Bi3YSe4 (Pm-3m) / PBEsol / calculated Eg: 0.0 eV
Pb6SnSe7 (I4/mmm), neutral Pb interstitial, 28-atom cell / PBEsol / calculated energy gap between occupied and unoccupied states: 0.000 eV
ordered Sn0.5Ge0.5O2 (P-42_1m), (100) facet, 6.9 Å thick layer / PBE (remark: doubtful: it includes the strain energy of another functional's geometry) / surface energy σ: 0.9 J/m²
SnPbO2 (Imma) / rev-vdW-DF2 / mean atomic volume: 19 Å³/atom